compound	space group	case	theory	remark	result
an In vacancy near the interface of pseudomorphic In0.5Ga0.5As on InP(001)	-	5.1 Å into the In0.5Ga0.5As from interface 1, at a site bonded to 4 As	DFT-HSE06	one site in one model; the defect moves or rebonds away from this site; this method missed its lab check	one third of the trace of the 115In hyperfine tensor A, atom with the most spin, charge state +2 2188.2 MHz
amorphous In-Ga-O with In:Ga = 3:1	-	O atom (neighbours In at 2.14 Å (which has 4 O), In at 2.15 Å (5 O), In at 2.29 Å (5 O), In at 2.37 Å (6 O)), no defects, quench #6	HSE06 ΔSCF on r2SCAN geometries	not checked against measurements; a learned potential made the glass	oxygen 1s core-level binding energy minus its mean value in the film without defects 0.59 eV
amorphous In-Zn-O with In:Zn = 2:1	-	In atom (with a share of the trapped electrons; neighbours O at 2.14, 2.15, 2.15 and 2.21 Å; nearest metal In at 2.73 Å; 2.3 Å from the defect) at an O vacancy holding one H (charge -1; as H on metal; the missing O was bonded to 3 In; nearest metals In at 1.7 Å, In at 2.3 Å, In at 2.5 Å, In at 3.0 Å and In at 3.0 Å)	LAK ΔSCF on r2SCAN geometries	not checked against measurements; a learned potential made the glass; the structure isn't a minimum in HSE06; it may ionize in a larger cell; metals trap two of the electrons, and in HSE06 such forms are almost never as stable as charge +1; without the cell's charged background, about 0.2 eV higher per unit of positive charge	indium 3d core-level binding energy minus its mean value in the film without defects -0.31 eV
otherwise clean Si(001) (2 × 1), top layer Ge	-	band of the symmetric Si-H stretch of SiH2 bonded to two Ge (one mode per cell) at the reacting site before the step SiH2* → SiH* + H* (bridging neighbouring atoms of two dimers in one row (Ge and Ge)), in-plane cell area of 2.4 nm²	DFT-PBEsol	-	average interatomic distance in the bonds that stretch 1.509 Å
Al(CH3)2Cl adsorbed on Al-terminated γ-TiAl(110) precovered with 17.5 Al per nm²	-	1.37 nm² cell	RPBE//rev-vdW-DF2	the same calculation in rev-vdW-DF2 missed its lab check on clean surfaces; an adsorbed state may be short-lived	energy of adsorption (negative = exothermic) -0.42 eV; ΔE$_{ads}$ relative to the clean surface (positive = weaker adsorption) 0.09 eV
CHCC* → CCC* + H* on Al/Cu-terminated θ-CuAl$_2$(101)	-	-	optB88-vdW//rev-vdW-DF2	the same calculation in rev-vdW-DF2 missed its lab check; the surface itself rearranges	E$_{TS}$ − E$_{IS}$, with the adsorbed reactant as initial state 1.66 eV
protolytic cleavage of a ligand from ReF$_6$ by HN(CH$_3$)$_2$ yielding Re(N(CH$_3$)$_2$)F$_5$ and HF in the gas phase	-	-	ωB97X-D3(BJ)	-	new Re–N bond length in the first product 1.89 Å; Mayer bond index for the Re-N bond formed in the first product 1.39; charge on Re in the first product from Hirshfeld population analysis 0.80 e; H–F internuclear separation for the new bond in the second-listed product 0.93 Å; Mayer bond order between the newly bonded H and F atoms in the second product 0.97
wurtzite AlN	P63mc	Si on Al's site next to interstitial N, charge +1, spin 1/2, about Cs symmetry, nucleus: Al with 5 N at 1.85 to 2.20 Å, 2.2 Å from the atom with the most spin, mean of 2 alike	DFT-HSE06	-	²⁷Al quadrupolar coupling constant 12.3 MHz; η$_Q$ 0.41; ∫(ρ↑ − ρ↓) dV over the atom's Voronoi cell 0.018 electrons; atomic s spin population ρ$_s$ (PAW sphere) 0.002 electrons; net p-electron spin within the atom's projector augmented-wave sphere 0.002 electrons; d-projected spin magnetization within the atom's PAW sphere 0.008 electrons